PBEsol gives cubic CaCl₂ (Fm3̄m) (remark: without LO-TO splitting) a highest zone-center phonon frequency of 194 cm-1.